First-principles data

compound	system	method	remark	work function (11.1 per nm²) [eV]	mean Bader charge per adsorbate (11.1 per nm²) [e]
Al/Cu(111) adlayer system with atomic Al	in-plane cell area 0.9 nm²	rev-vdW-DF2	lies above a mixture of thinner and denser layers in rev-vdW-DF2	4.50	0.40